Relaxed structures from a DFT study of these cases:
- C on O's site with added H near the interface of amorphous Al2O3 on bixbyite In2O3(001)
- C on O's site near the interface of amorphous Al2O3 on bixbyite In2O3(001)

They can include metastable forms and reference structures, such as a clean host or a free molecule. Learned potentials proposed many of the starting structures, and made any amorphous part.

A periodic cell (Al44CIn48O137, charge +4), relaxed in r2SCAN:
230
Lattice="10.1571 0 0 0 10.1571 0 0 0 26.5713" pbc="T T T"
O 6.533 4.077 0.095
O 1.999 4.569 0.284
O 3.898 9.493 0.341
In 2.708 7.791 0.912
In 0.102 5.01 1.024
In 0.238 9.849 1.025
In 7.906 2.729 1.068
In 7.603 7.784 1.109
In 5.318 0.598 1.211
In 2.725 2.814 1.2
In 5.353 5.46 1.226
O 9.344 1.266 2.065
O 1.219 6.46 2.131
O 6.318 9.125 2.128
O 4.223 4.066 2.213
O 4.018 6.834 2.349
O 8.776 4.163 2.448
O 9.087 8.687 2.449
O 1.744 9.195 2.408
O 3.695 1.362 2.535
O 6.796 6.372 2.509
O 6.535 1.775 2.599
O 1.423 3.646 2.681
In 7.85 0.155 3.254
In 2.67 5.278 3.264
In 9.997 2.703 3.605
In 0.509 7.802 3.591
In 5.526 7.792 3.635
In 4.944 2.698 3.7
In 2.684 0.191 3.945
In 7.822 5.26 3.987
O 8.754 1.3 4.834
O 1.363 1.736 4.803
O 6.464 3.711 4.781
O 9.144 6.845 4.761
O 4.045 8.77 4.838
O 6.823 9.243 4.829
O 3.677 4.171 4.884
O 1.76 6.389 4.883
O 9.229 4.068 5.225
O 6.354 6.483 5.227
O 1.287 9.149 5.211
O 4.114 1.372 5.284
In 0.158 0.543 6.133
In 7.803 2.739 6.14
In 2.693 2.756 6.143
In 5.253 4.91 6.133
In 0.173 5.629 6.141
In 7.815 7.827 6.109
In 5.282 10.022 6.148
In 2.669 7.828 6.18
O 4.107 6.437 7.1
O 6.366 1.401 7.156
O 1.283 4.117 7.166
O 9.235 9.166 7.154
O 1.7 1.357 7.548
O 6.811 4.17 7.519
O 8.77 6.41 7.524
O 9.126 1.788 7.597
O 6.478 8.792 7.566
O 4.017 3.689 7.683
O 1.387 6.909 7.681
O 3.726 9.193 7.808
In 7.804 0.221 8.3
In 2.703 5.298 8.326
In 5.032 7.652 8.525
In 0.471 2.807 8.66
In 5.61 2.758 8.677
In 9.957 7.824 8.705
In 2.593 0.271 9.041
In 7.795 5.282 9.022
O 6.456 6.857 9.835
O 6.911 1.395 9.876
O 4.064 1.63 9.909
O 9.135 3.728 9.853
O 1.732 4.285 9.935
O 3.727 6.509 9.893
O 8.727 9.255 9.877
O 1.385 8.852 10.039
O 1.261 1.47 10.346
O 6.347 4.11 10.281
O 9.219 6.494 10.303
In 5.442 0.672 11.207
In 2.704 2.888 11.177
In 2.573 7.593 11.228
In 10.134 10.145 11.17
In 7.791 2.824 11.28
In 0.114 4.932 11.282
In 5.273 5.64 11.291
In 7.787 7.8 11.277
O 3.447 9.577 11.74
O 6.36 9.213 12.085
O 4.146 4.049 12.222
O 9.153 1.428 12.375
O 1.172 6.517 12.364
O 8.734 4.2 12.628
O 6.758 6.446 12.632
O 9.27 8.787 12.599
C 3.068 0.191 12.681
O 3.62 1.358 12.695
O 6.409 1.893 12.653
O 1.362 3.718 12.691
O 3.958 6.848 12.68
In 7.722 0.114 13.432
In 2.647 5.321 13.519
In 10 2.801 13.919
In 4.973 2.883 13.91
In 0.208 7.522 14.008
In 5.423 7.692 14.021
In 7.752 5.279 14.179
In 2.321 10.076 14.738
O 6.889 8.982 14.846
O 3.66 4.195 14.886
O 8.668 6.965 14.953
O 6.666 3.567 15.127
O 1.844 6.605 15.106
O 4.087 8.965 15.104
O 8.526 1.143 15.195
O 5.61 1.277 15.203
O 0.945 1.555 15.193
O 5.924 6.029 15.248
O 0.57 9.181 15.156
O 9.286 4.196 15.292
Al 7.101 1.966 15.817
Al 7.865 8.133 16.02
Al 4.713 0.102 16.155
Al 9.875 0.285 16.156
O 3.188 1.03 16.37
O 1.502 3.868 16.427
Al 6.059 4.724 16.389
Al 3.125 4.57 16.522
Al 1.781 2.07 16.815
Al 10.059 4.676 16.784
Al 1.655 6.99 16.845
O 8.999 9.081 17.011
O 4.689 3.899 17.175
O 0.035 6.389 17.231
O 6.955 7.497 17.346
O 7.513 4.809 17.438
O 0.51 1.06 17.605
O 7.225 2.014 17.553
O 2.888 5.945 17.613
O 5.596 9.842 17.57
O 1.441 8.415 17.902
O 2.436 2.811 18.442
O 9.724 3.824 18.362
Al 7.593 6.278 18.439
Al 9.824 8.153 18.395
Al 7.972 3.332 18.522
Al 5.824 8.231 18.612
Al 6.486 0.753 18.743
Al 4.183 3.106 18.684
O 4.095 7.925 18.904
Al 2.567 8.685 19.287
Al 0.724 0.694 19.358
O 4.965 1.687 19.384
Al 1.076 3.581 19.415
O 6.189 6.545 19.41
Al 3.352 6.173 19.465
O 8.886 6.956 19.458
O 6.803 9.358 19.617
O 9.746 9.503 19.646
O 2.432 0.229 19.725
O 6.853 3.868 19.732
O 4.269 4.519 19.698
O 7.709 1.449 19.978
O 0.325 2.186 20.243
O 1.86 4.899 20.24
O 2.066 7.314 20.251
Al 5.95 5.298 20.639
Al 8.223 9.816 20.692
Al 3.951 0.959 20.813
Al 6.524 2.546 20.968
O 4.283 6.273 21.205
Al 8.579 6.783 21.287
O 3.124 2.456 21.509
Al 3.732 4.208 21.483
Al 1.659 6.173 21.645
O 5.576 1.204 21.747
Al 9.332 2.273 21.669
O 7.33 5.659 21.736
O 5.473 3.934 21.832
O 7.901 8.365 21.816
O 3.744 9.496 21.771
O 9.17 0.532 22.026
O 10.061 6.112 22.017
O 7.806 2.954 22.107
Al 4.006 7.723 22.213
O 0.195 3.404 22.569
O 2.523 4.674 22.698
O 2.404 7.362 22.845
O 1.497 0.975 22.935
Al 1.871 2.854 22.855
Al 6.969 4.232 23.114
Al 2.936 10.152 23.209
Al 0.021 0.063 23.408
Al 9.971 4.972 23.436
Al 6.958 8.292 23.368
Al 5.748 1.178 23.502
O 5.232 7.743 23.495
O 0.124 8.56 23.95
O 6.918 10.02 23.993
O 4.113 0.932 24.115
O 6.197 2.729 24.165
O 8.449 4.664 24.191
O 6.14 5.398 24.171
O 7.966 7.363 24.446
Al 1.767 7.71 24.535
O 1.733 3.147 24.632
O 0.881 5.882 24.577
O 2.5 9.36 24.664
O 9.522 1.063 24.778
Al 4.856 6.383 24.887
Al 2.365 4.889 25.162
O 4.145 4.614 25.334
Al 7.5 5.781 25.284
Al 7.952 0.367 25.37
O 3.156 6.831 25.438
Al 9.463 7.774 25.393
Al 0.503 2.258 25.565
Al 5.307 3.297 25.568
Al 3.248 0.489 25.744
O 6.037 6.771 26.29
O 0.892 8.084 26.332
O 8.631 9.16 26.301
O 4.256 2.031 26.426
O 1.621 1.182 26.534
O 6.977 1.196 26.511
O 9.638 3.251 26.543
O 8.809 6.351 26.552

A periodic cell (Al44CIn48O137), relaxed in r2SCAN:
230
Lattice="10.1571 0 0 0 10.1571 0 0 0 26.5713" pbc="T T T"
O 6.517 4.072 0.088
O 1.968 4.524 0.252
O 3.9 9.486 0.332
In 2.692 7.786 0.939
In 7.891 2.719 1.102
In 0.102 4.981 1.071
In 7.616 7.774 1.138
In 0.224 9.843 1.05
In 5.303 0.593 1.238
In 2.719 2.808 1.225
In 5.365 5.459 1.257
O 9.332 1.265 2.065
O 1.219 6.463 2.119
O 6.33 9.123 2.12
O 4.222 4.051 2.203
O 4.027 6.815 2.325
O 1.743 9.195 2.384
O 3.685 1.366 2.523
O 8.754 4.16 2.465
O 6.813 6.362 2.517
O 9.094 8.681 2.452
O 6.525 1.77 2.604
O 1.385 3.672 2.659
In 7.852 0.152 3.306
In 2.677 5.277 3.298
In 0.511 7.794 3.632
In 4.946 2.711 3.745
In 9.998 2.706 3.662
In 5.548 7.79 3.663
In 2.691 0.189 3.97
In 7.826 5.262 4.054
O 4.032 8.766 4.713
O 8.772 1.305 4.84
O 1.384 1.745 4.785
O 6.473 3.718 4.806
O 9.138 6.851 4.788
O 6.829 9.223 4.838
O 3.692 4.183 4.874
O 1.761 6.397 4.858
O 9.243 4.072 5.245
O 6.361 6.48 5.23
O 1.272 9.148 5.173
O 4.139 1.379 5.251
In 0.193 0.538 6.193
In 7.806 2.731 6.205
In 2.721 2.756 6.196
In 5.253 4.943 6.218
In 0.191 5.638 6.213
In 2.705 7.825 6.185
In 7.808 7.825 6.208
In 5.274 10.012 6.188
O 6.388 1.397 7.166
O 1.312 4.109 7.179
O 4.141 6.489 7.173
O 9.241 9.166 7.179
O 1.756 1.329 7.497
O 6.843 4.177 7.538
O 3.686 9.247 7.461
O 9.142 1.776 7.602
O 4.057 3.74 7.639
O 8.786 6.416 7.557
O 1.381 6.868 7.619
O 6.48 8.799 7.607
In 7.831 0.199 8.414
In 2.727 5.331 8.432
In 0.503 2.788 8.689
In 5.615 2.758 8.722
In 4.942 7.807 8.7
In 10.028 7.856 8.78
In 2.717 0.207 9.018
In 7.813 5.295 9.082
O 4.06 1.789 9.796
O 6.487 6.856 9.834
O 1.431 8.806 9.837
O 6.859 1.343 9.918
O 9.135 3.719 9.864
O 1.733 4.242 9.962
O 3.688 6.457 9.992
O 8.819 9.29 9.994
O 4.256 9.203 10.13
O 1.237 1.48 10.182
O 6.388 4.096 10.299
O 9.252 6.487 10.331
In 5.268 0.531 11.19
In 2.678 2.716 11.193
In 7.796 2.744 11.279
In 0.163 4.933 11.294
In 5.282 5.631 11.263
In 7.817 7.833 11.28
In 2.859 8.043 11.369
In 0.333 10.105 11.392
O 4.158 3.959 12.17
O 6.345 9.144 12.208
O 3.373 0.946 12.323
O 9.14 1.404 12.402
O 1.254 6.516 12.399
C 2.344 9.967 12.479
O 6.348 1.804 12.626
O 8.763 4.144 12.637
O 6.844 6.398 12.608
O 1.364 3.652 12.701
O 4.084 6.801 12.708
O 9.263 8.77 12.712
In 2.733 5.261 13.345
In 7.722 0.098 13.405
In 4.939 2.775 13.846
In 10.02 2.728 13.91
In 0.282 7.517 13.942
In 5.509 7.727 13.959
In 7.798 5.254 14.151
In 2.422 9.972 14.578
O 3.682 4.134 14.801
O 6.953 8.969 14.888
O 8.777 6.913 14.977
O 6.665 3.521 15.107
O 8.562 1.06 15.247
O 5.636 1.233 15.224
O 0.933 1.393 15.204
O 6.008 6.057 15.233
O 4.151 8.861 15.204
O 9.306 4.139 15.326
O 2.045 6.235 15.259
O 0.929 8.778 15.517
Al 7.137 1.929 15.803
Al 7.912 8.075 16.005
Al 4.719 0.064 16.155
Al 9.978 0.19 16.172
O 3.207 0.996 16.335
Al 5.997 4.701 16.298
Al 2.989 4.862 16.285
O 1.534 3.821 16.465
Al 10.142 4.722 16.746
Al 1.626 7.22 16.732
Al 1.82 2.031 16.779
O 9.034 9.042 17.014
O 4.577 4.034 17.114
O 0.061 6.447 17.242
O 7.432 4.834 17.411
O 6.966 7.542 17.368
O 0.534 1.038 17.617
O 7.229 2.028 17.565
O 2.817 6.065 17.646
O 5.566 9.869 17.622
O 1.421 8.457 18.051
O 9.713 3.881 18.343
Al 7.955 3.416 18.439
Al 7.551 6.283 18.421
Al 9.825 8.109 18.411
O 2.41 2.729 18.492
Al 4.128 3.166 18.579
Al 5.813 8.26 18.614
Al 6.48 0.78 18.752
O 4.099 7.961 18.989
Al 0.716 0.674 19.345
O 4.971 1.778 19.39
Al 1.058 3.56 19.373
Al 3.319 6.183 19.41
O 6.175 6.564 19.428
Al 2.563 8.688 19.375
O 8.856 6.925 19.47
O 6.784 9.37 19.64
O 6.888 3.884 19.733
O 4.253 4.536 19.667
O 9.717 9.492 19.674
O 2.423 0.237 19.793
O 7.69 1.425 20.036
O 0.283 2.174 20.221
O 1.845 4.854 20.265
O 2.075 7.293 20.317
Al 5.918 5.291 20.62
Al 8.203 9.81 20.696
Al 3.917 0.991 20.789
Al 6.475 2.549 20.935
O 4.266 6.238 21.23
Al 8.544 6.763 21.279
Al 3.678 4.224 21.438
O 3.09 2.461 21.523
Al 9.261 2.259 21.613
O 5.531 1.204 21.744
O 7.291 5.651 21.748
Al 1.641 6.146 21.662
O 5.43 3.924 21.804
O 7.88 8.35 21.825
O 3.731 9.479 21.78
O 9.14 0.527 22.045
O 10.031 6.098 22.019
O 7.75 2.941 22.11
Al 3.978 7.702 22.206
O 0.141 3.378 22.546
O 2.483 4.666 22.705
Al 1.824 2.841 22.829
O 1.481 0.957 22.934
O 2.387 7.343 22.874
Al 6.93 4.23 23.098
Al 2.925 10.141 23.207
Al 0 0.064 23.411
Al 9.939 4.947 23.428
Al 6.934 8.281 23.37
Al 5.727 1.178 23.49
O 5.209 7.735 23.497
O 0.102 8.559 23.951
O 6.897 10.015 23.994
O 4.101 0.918 24.117
O 6.164 2.727 24.162
O 8.418 4.654 24.187
O 6.116 5.391 24.171
O 7.944 7.353 24.448
O 1.686 3.13 24.606
O 0.851 5.862 24.569
Al 1.75 7.707 24.555
O 2.484 9.357 24.668
O 9.503 1.056 24.788
Al 4.829 6.365 24.893
Al 2.333 4.864 25.137
O 4.112 4.594 25.296
Al 7.474 5.769 25.294
Al 7.932 0.361 25.378
O 3.137 6.821 25.449
Al 9.443 7.763 25.396
Al 0.483 2.254 25.579
Al 5.282 3.292 25.571
Al 3.238 0.486 25.749
O 6.019 6.752 26.286
O 0.877 8.07 26.318
O 8.613 9.152 26.299
O 4.239 2.026 26.421
O 1.609 1.177 26.529
O 6.957 1.201 26.509
O 9.607 3.246 26.543
O 8.794 6.341 26.552

A periodic cell (Al44CIn48O137, charge +3, net moment 1 μB), relaxed in r2SCAN:
230
Lattice="10.1571 0 0 0 10.1571 0 0 0 26.5713" pbc="T T T"
O 6.534 4.081 0.085
O 1.993 4.559 0.269
O 3.9 9.49 0.334
In 2.705 7.789 0.915
In 0.105 5.003 1.033
In 0.236 9.847 1.027
In 7.904 2.728 1.07
In 7.608 7.782 1.113
In 5.316 0.596 1.212
In 2.725 2.814 1.202
In 5.358 5.462 1.231
O 9.341 1.267 2.056
O 1.224 6.463 2.121
O 6.321 9.125 2.118
O 4.224 4.063 2.204
O 4.022 6.832 2.339
O 8.771 4.163 2.443
O 9.092 8.687 2.443
O 1.746 9.195 2.395
O 3.693 1.364 2.524
O 6.802 6.371 2.503
O 6.533 1.775 2.591
O 1.413 3.656 2.668
In 7.85 0.156 3.259
In 2.673 5.279 3.269
In 9.997 2.705 3.611
In 0.513 7.801 3.595
In 5.531 7.794 3.637
In 4.944 2.699 3.705
In 2.686 0.191 3.943
In 7.824 5.261 3.994
O 8.758 1.303 4.826
O 1.368 1.738 4.79
O 6.467 3.712 4.776
O 9.145 6.846 4.754
O 4.042 8.773 4.809
O 6.822 9.241 4.82
O 3.681 4.172 4.873
O 1.762 6.394 4.872
O 9.233 4.07 5.218
O 6.357 6.481 5.215
O 1.286 9.151 5.194
O 4.116 1.373 5.269
In 0.164 0.545 6.136
In 7.805 2.74 6.145
In 2.697 2.756 6.145
In 5.256 4.912 6.142
In 0.177 5.633 6.148
In 7.817 7.827 6.115
In 2.677 7.834 6.178
In 5.276 10.02 6.152
O 6.368 1.403 7.148
O 4.116 6.445 7.098
O 9.239 9.166 7.146
O 1.288 4.116 7.158
O 1.705 1.359 7.533
O 6.817 4.171 7.514
O 8.774 6.41 7.518
O 9.13 1.789 7.587
O 6.481 8.791 7.555
O 4.024 3.69 7.668
O 1.389 6.906 7.661
O 3.724 9.202 7.748
In 7.806 0.219 8.301
In 2.709 5.301 8.328
In 5.023 7.675 8.541
In 0.476 2.806 8.663
In 5.613 2.758 8.681
In 9.968 7.826 8.707
In 2.603 0.267 9.027
In 7.798 5.285 9.025
O 6.463 6.857 9.832
O 6.918 1.392 9.874
O 4.071 1.628 9.903
O 9.135 3.728 9.852
O 1.73 4.288 9.929
O 3.729 6.501 9.892
O 8.723 9.254 9.879
O 1.389 8.858 10.016
O 1.266 1.477 10.334
O 6.353 4.106 10.281
O 9.226 6.496 10.301
In 5.445 0.639 11.188
In 2.712 2.889 11.165
In 2.573 7.601 11.224
In 10.142 10.146 11.165
In 7.794 2.818 11.281
In 0.119 4.934 11.279
In 5.278 5.643 11.284
In 7.791 7.798 11.276
O 3.423 9.599 11.783
O 6.347 9.19 12.11
O 4.153 4.054 12.219
O 9.161 1.428 12.385
O 1.174 6.514 12.375
O 6.41 1.871 12.649
O 8.74 4.194 12.635
O 6.768 6.439 12.636
O 9.268 8.79 12.611
C 3.081 0.222 12.726
O 3.628 1.391 12.709
O 1.371 3.712 12.693
O 3.967 6.855 12.683
In 7.726 0.112 13.428
In 2.659 5.32 13.498
In 10.009 2.802 13.913
In 4.98 2.881 13.892
In 0.215 7.523 14.004
In 5.43 7.705 14.006
In 7.763 5.284 14.177
In 2.326 10.073 14.75
O 3.675 4.205 14.88
O 6.89 8.989 14.859
O 8.682 6.962 14.976
O 6.671 3.565 15.13
O 1.849 6.576 15.125
O 4.088 8.95 15.138
O 8.526 1.134 15.21
O 5.605 1.283 15.218
O 0.941 1.551 15.21
O 0.592 9.157 15.199
O 9.294 4.192 15.305
O 5.934 6.043 15.255
Al 7.103 1.963 15.82
Al 7.865 8.134 16.022
Al 4.714 0.101 16.162
Al 9.878 0.284 16.161
O 3.189 1.028 16.391
O 1.517 3.87 16.447
Al 6.05 4.725 16.374
Al 3.127 4.605 16.498
Al 1.783 2.069 16.822
Al 10.077 4.687 16.782
Al 1.659 7.009 16.845
O 8.996 9.082 17.023
O 4.678 3.912 17.175
O 0.044 6.398 17.253
O 7.498 4.819 17.439
O 6.952 7.511 17.355
O 0.507 1.062 17.616
O 7.228 2.018 17.562
O 2.889 5.96 17.622
O 5.591 9.849 17.586
O 1.442 8.423 17.916
O 9.723 3.836 18.363
Al 7.583 6.286 18.437
Al 9.824 8.147 18.396
O 2.429 2.794 18.465
Al 7.968 3.357 18.503
Al 5.819 8.238 18.614
Al 6.489 0.756 18.75
Al 4.173 3.109 18.675
O 4.094 7.933 18.922
Al 2.563 8.687 19.299
Al 0.721 0.693 19.36
O 4.968 1.699 19.392
Al 1.07 3.578 19.415
O 6.181 6.544 19.413
Al 3.354 6.177 19.463
O 8.877 6.955 19.463
O 6.799 9.355 19.626
O 2.429 0.229 19.738
O 6.86 3.864 19.735
O 4.267 4.519 19.697
O 9.746 9.497 19.656
O 7.705 1.433 19.999
O 0.315 2.184 20.244
O 1.858 4.891 20.248
O 2.063 7.309 20.256
Al 5.947 5.29 20.635
Al 8.22 9.812 20.696
Al 3.945 0.962 20.811
Al 6.516 2.54 20.965
O 4.277 6.267 21.209
Al 8.572 6.779 21.287
O 3.117 2.456 21.512
Al 3.722 4.21 21.479
Al 1.654 6.17 21.647
Al 9.318 2.268 21.662
O 7.324 5.654 21.735
O 5.565 1.202 21.751
O 5.465 3.93 21.828
O 7.897 8.361 21.82
O 3.74 9.491 21.771
O 9.165 0.528 22.032
O 10.055 6.108 22.016
O 7.795 2.949 22.11
Al 4.001 7.72 22.213
O 0.184 3.398 22.564
O 2.517 4.672 22.702
Al 1.862 2.85 22.849
O 2.399 7.36 22.846
O 1.494 0.97 22.93
Al 6.961 4.229 23.112
Al 2.933 10.148 23.208
Al 0.019 0.06 23.409
Al 9.963 4.967 23.434
Al 6.954 8.289 23.37
Al 5.744 1.176 23.503
O 5.228 7.742 23.494
O 0.119 8.557 23.946
O 6.915 10.017 23.992
O 4.11 0.927 24.114
O 6.19 2.728 24.163
O 8.442 4.66 24.189
O 6.136 5.398 24.166
O 7.962 7.357 24.445
Al 1.762 7.708 24.538
O 1.726 3.14 24.624
O 0.875 5.877 24.571
O 2.494 9.359 24.663
O 9.521 1.061 24.778
Al 4.851 6.377 24.887
Al 2.36 4.883 25.15
O 4.139 4.608 25.32
Al 7.493 5.775 25.288
Al 7.951 0.365 25.37
O 3.153 6.828 25.434
Al 9.458 7.769 25.392
Al 0.501 2.257 25.567
Al 5.302 3.296 25.567
Al 3.245 0.489 25.744
O 6.032 6.767 26.285
O 0.89 8.079 26.323
O 8.628 9.158 26.296
O 4.253 2.03 26.421
O 1.62 1.18 26.53
O 6.972 1.2 26.503
O 9.632 3.252 26.536
O 8.807 6.348 26.549

A periodic cell (Al44CIn48O137, charge +1, net moment 1 μB), relaxed in r2SCAN:
230
Lattice="10.1571 0 0 0 10.1571 0 0 0 26.5713" pbc="T T T"
O 6.521 4.073 0.091
O 1.972 4.534 0.265
O 3.897 9.487 0.335
In 2.693 7.786 0.936
In 0.224 9.843 1.046
In 7.892 2.72 1.099
In 0.098 4.986 1.065
In 7.611 7.774 1.133
In 5.305 0.592 1.235
In 2.719 2.807 1.221
In 5.359 5.455 1.25
O 9.333 1.262 2.07
O 1.216 6.459 2.126
O 6.327 9.121 2.122
O 4.221 4.05 2.208
O 4.022 6.813 2.326
O 1.739 9.192 2.389
O 3.684 1.363 2.527
O 8.758 4.156 2.466
O 6.809 6.358 2.515
O 9.09 8.678 2.454
O 6.526 1.768 2.607
O 1.392 3.66 2.669
In 7.85 0.148 3.298
In 2.674 5.271 3.291
In 0.505 7.791 3.625
In 5.543 7.784 3.65
In 4.943 2.705 3.739
In 9.998 2.697 3.655
In 2.687 0.183 3.962
In 7.823 5.254 4.041
O 4.033 8.761 4.718
O 8.771 1.294 4.845
O 1.379 1.736 4.804
O 6.469 3.71 4.807
O 9.138 6.84 4.788
O 6.827 9.219 4.837
O 3.686 4.177 4.88
O 1.759 6.387 4.864
O 9.239 4.062 5.244
O 6.356 6.473 5.228
O 1.272 9.14 5.18
O 4.131 1.373 5.257
In 0.191 0.529 6.187
In 2.716 2.748 6.191
In 7.807 2.723 6.191
In 5.25 4.933 6.203
In 0.191 5.623 6.198
In 2.703 7.816 6.173
In 7.802 7.813 6.186
In 5.268 10.001 6.169
O 6.38 1.388 7.16
O 1.304 4.097 7.186
O 4.137 6.475 7.171
O 9.239 9.153 7.175
O 1.749 1.326 7.538
O 6.841 4.165 7.536
O 3.681 9.234 7.471
O 9.143 1.764 7.607
O 4.053 3.724 7.645
O 8.783 6.402 7.553
O 1.384 6.864 7.63
O 6.474 8.786 7.598
In 7.817 0.189 8.369
In 2.723 5.311 8.409
In 0.506 2.762 8.698
In 5.619 2.754 8.709
In 4.943 7.791 8.681
In 10.011 7.826 8.75
In 2.736 0.197 9.022
In 7.812 5.277 9.069
O 4.075 1.776 9.822
O 6.481 6.841 9.83
O 6.887 1.341 9.901
O 9.145 3.704 9.868
O 1.389 8.814 9.882
O 1.735 4.215 9.953
O 3.676 6.433 9.984
O 8.775 9.258 9.963
O 4.248 9.178 10.14
O 1.257 1.438 10.262
O 6.39 4.087 10.3
O 9.253 6.473 10.332
In 5.335 0.503 11.144
In 2.704 2.741 11.181
In 7.8 2.746 11.278
In 0.169 4.921 11.289
In 5.283 5.627 11.254
In 7.812 7.795 11.28
In 2.834 7.989 11.32
In 0.201 10.063 11.271
O 4.168 3.958 12.176
O 6.381 9.136 12.198
O 3.428 0.872 12.315
O 9.174 1.381 12.389
O 1.272 6.524 12.383
C 2.546 9.973 12.54
O 6.359 1.793 12.616
O 8.77 4.133 12.64
O 6.833 6.384 12.611
O 1.382 3.646 12.696
O 4.072 6.829 12.697
O 9.326 8.772 12.685
In 7.736 0.094 13.412
In 2.739 5.269 13.353
In 10.024 2.742 13.915
In 4.98 2.806 13.858
In 0.302 7.49 13.964
In 5.503 7.724 13.973
In 7.798 5.253 14.158
In 2.392 10.019 14.655
O 3.683 4.143 14.799
O 6.953 8.97 14.883
O 8.763 6.931 14.953
O 6.673 3.529 15.114
O 8.56 1.07 15.236
O 5.634 1.243 15.219
O 0.925 1.415 15.216
O 5.997 6.05 15.23
O 2.031 6.264 15.246
O 4.14 8.887 15.185
O 9.31 4.154 15.319
O 0.897 8.813 15.498
Al 7.136 1.932 15.812
Al 7.912 8.08 16.012
Al 4.722 0.075 16.16
Al 9.96 0.202 16.187
Al 6.006 4.71 16.319
Al 2.997 4.854 16.296
O 3.207 1.013 16.358
O 1.531 3.83 16.453
Al 1.815 2.051 16.809
Al 10.132 4.718 16.757
Al 1.624 7.199 16.76
O 9.024 9.051 17.02
O 4.577 4.033 17.113
O 0.049 6.446 17.229
O 7.445 4.831 17.416
O 6.964 7.532 17.363
O 0.528 1.046 17.625
O 7.228 2.029 17.565
O 2.814 6.059 17.645
O 5.577 9.867 17.612
O 1.417 8.457 18.044
O 9.716 3.878 18.347
Al 7.556 6.282 18.429
Al 9.818 8.126 18.425
O 2.404 2.748 18.494
Al 7.957 3.405 18.458
Al 4.129 3.171 18.59
Al 5.814 8.257 18.618
Al 6.474 0.781 18.756
O 4.095 7.963 18.974
Al 0.712 0.685 19.36
O 4.961 1.773 19.382
Al 1.056 3.571 19.393
Al 3.317 6.187 19.422
O 6.175 6.568 19.426
Al 2.562 8.695 19.374
O 8.86 6.933 19.472
O 6.781 9.373 19.64
O 6.881 3.892 19.733
O 4.252 4.542 19.67
O 9.714 9.502 19.677
O 2.42 0.244 19.788
O 7.685 1.436 20.026
O 0.281 2.185 20.232
O 1.846 4.87 20.266
O 2.07 7.303 20.314
Al 5.919 5.302 20.627
Al 8.197 9.82 20.703
Al 3.919 0.995 20.793
Al 6.482 2.558 20.942
O 4.267 6.25 21.227
Al 8.548 6.772 21.288
Al 3.684 4.227 21.447
O 3.092 2.468 21.522
Al 9.274 2.269 21.636
O 5.535 1.212 21.742
O 7.294 5.66 21.749
Al 1.643 6.156 21.668
O 5.434 3.932 21.808
O 7.881 8.358 21.827
O 3.731 9.486 21.777
O 9.14 0.535 22.047
O 10.034 6.105 22.024
O 7.758 2.952 22.11
Al 3.982 7.711 22.211
O 0.152 3.388 22.559
O 2.491 4.673 22.709
Al 1.834 2.849 22.841
O 1.481 0.964 22.935
O 2.389 7.352 22.874
Al 6.934 4.235 23.104
Al 2.924 10.146 23.208
Al 0.002 0.067 23.414
Al 9.943 4.956 23.436
Al 6.936 8.287 23.374
Al 5.728 1.182 23.491
O 5.211 7.741 23.501
O 0.104 8.562 23.953
O 6.898 10.02 23.995
O 4.101 0.924 24.117
O 6.167 2.731 24.162
O 8.42 4.659 24.19
O 6.117 5.396 24.173
O 7.946 7.357 24.45
O 1.697 3.136 24.617
O 0.855 5.869 24.575
Al 1.751 7.711 24.555
O 2.485 9.361 24.669
O 9.505 1.06 24.789
Al 4.832 6.372 24.896
Al 2.339 4.873 25.149
O 4.119 4.601 25.314
Al 7.476 5.773 25.294
Al 7.934 0.364 25.378
Al 9.444 7.766 25.397
O 3.138 6.824 25.45
Al 0.486 2.256 25.579
Al 5.286 3.293 25.573
Al 3.239 0.488 25.75
O 6.022 6.757 26.289
O 0.878 8.074 26.322
O 8.615 9.155 26.301
O 4.242 2.026 26.423
O 1.61 1.178 26.533
O 6.958 1.201 26.512
O 9.611 3.247 26.547
O 8.796 6.343 26.553
